Calculated properties

Task: estimate the HSE06 on r2SCAN geometries result for an O atom (bonded to 4 Zn; 3.21 Å from the defect) at an O vacancy holding one H (charge -1; as H on metal; the missing O was bonded to 2 Ga and 1 Zn; nearest metals Ga at 1.6 Å, Zn at 2.0 Å, Ga at 2.9 Å, Zn at 3.0 Å and Zn at 3.3 Å) in amorphous GaZnO_x (Ga/Zn = 1/5) (remark: such values missed their lab check; a learned potential made the glass; metals trap two of the electrons, and in HSE06 such forms are almost never as stable as charge +1).
Answer: quadrupole coupling C_Q of ¹⁷O -2.50 MHz

Q: What does HSE06 on r2SCAN geometries give for an O atom (bonded to 2 In and 2 Zn; 3.21 Å from the defect) at an O vacancy (charge +2; the missing O was bonded to 2 In and 2 Zn; nearest metals In at 2.2 Å, Zn at 2.2 Å, In at 2.4 Å, Zn at 2.5 Å and Zn at 3.2 Å) in amorphous In-Zn oxide (In:Zn = 1:5) (remark: such values missed their lab check; a learned potential made the glass; the structure isn't a minimum in HSE06)?
A: The quadrupole coupling C_Q of ¹⁷O is 4.86 MHz.

Task: estimate the r2SCAN result for an O atom (of a hydroxyl; neighbours In at 2.18 Å (which has 6 O), In at 2.21 Å (6 O), In at 2.44 Å (6 O); H at 0.994 Å; 0.99 Å from the defect) at interstitial H (charge +1; as a hydroxyl; nearest metals Zn at 2.2 Å, In at 2.4 Å, In at 2.6 Å, Ga at 2.6 Å and In at 2.9 Å) in amorphous phase of In-Ga-Zn-O with 3:1:1 cation stoichiometry (remark: such values missed their lab check; a learned potential made the glass).
Answer: quadrupole coupling C_Q of ¹⁷O 5.32 MHz and field-gradient asymmetry η 0.69

Q: What does HSE06 on r2SCAN geometries give for an O atom (bonded to 4 In; 3.02 Å from the defect) at interstitial H (charge -1; as a hydroxyl; nearest metals In at 2.3 Å, In at 2.7 Å, In at 2.7 Å, In at 2.8 Å and In at 3.1 Å) in amorphous In2O3 (remark: such values missed their lab check; a learned potential made the glass; it may ionize in a larger cell; metals trap two of the electrons, and in HSE06 such forms are almost never as stable as charge +1; includes a lasting rearrangement of the glass)?
A: The quadrupole coupling C_Q of ¹⁷O is 1.92 MHz.

Q: What does HSE06 on r2SCAN geometries give for an O atom (bonded to 1 Ga and 2 Zn at 1.83 to 1.95 Å) in amorphous GaZnO_x (Ga/Zn = 1/2) (melt-quench model no. 5, without defects) (remark: such values missed their lab check; a learned potential made the glass)?
A: The quadrupole coupling C_Q of ¹⁷O is 4.55 MHz.

Task: estimate the r2SCAN result for an O atom (bonded to 3 Ga at 1.91 to 1.98 Å) in amorphous GaZnO_x (Ga/Zn = 5/1) (melt-quench model no. 8, without defects) (remark: such values missed their lab check; a learned potential made the glass).
Answer: quadrupole coupling C_Q of ¹⁷O 5.90 MHz and field-gradient asymmetry η 0.20

Q: What does r2SCAN give for an O atom (bonded to 3 In and 1 Ga; 2.87 Å from the defect) at two interstitial H from a split H2 (charge 0; as one H on metal and a hydroxyl; the metals nearest to either H are In at 1.7 Å, Ga at 2.5 Å, In at 2.7 Å, In at 2.8 Å and In at 3.0 Å) in amorphous InGaO_x (In/Ga = 2/1) (remark: such values missed their lab check; a learned potential made the glass)?
A: The quadrupole coupling C_Q of ¹⁷O is 2.15 MHz and the field-gradient asymmetry η is 0.87.

Task: estimate the r2SCAN result for an O atom (bonded to 2 In and 2 Zn; to 1 In and 2 Zn without the defect; 2.88 Å from the defect) at interstitial H (charge -1; as H on metal; nearest metals Zn at 1.6 Å, Zn at 2.4 Å, In at 2.7 Å, In at 3.3 Å and In at 3.4 Å) in amorphous In-Zn oxide (In:Zn = 2:1) (remark: such values missed their lab check; a learned potential made the glass; usually not the lowest form at this charge).
Answer: quadrupole coupling C_Q of ¹⁷O 0.84 MHz and field-gradient asymmetry η 0.72